Computed values

[rev-vdW-DF2] Mo₃NbS₂Se₆ (P3m1), neutral V_S defect (site 1 of 2), 36-atom supercell, referenced to the pure elements: defect formation energy = 3.49 eV
[optB86b-vdW] PbSn3Te4 (Cmmm), neutral Te-on-Sn antisite (site 1 of 2), 32-atom cell, from the pure elements (remark: doubtful: it includes the strain energy of another functional's geometry): defect formation energy = 1.66 eV
[r2SCAN+rVV10] CuNi₁₄Cr (P4/mmm), neutral V_Ni defect (site 1 of 5), 32-atom supercell, referenced to the pure elements: defect formation energy = 1.78 eV
[HSE06] Al₄Ni₂PtCo (I4/mmm), neutral V_Al defect, 32-atom supercell, referenced to the pure elements (remark: doubtful: it includes the strain energy of another functional's geometry): defect formation energy = 2.55 eV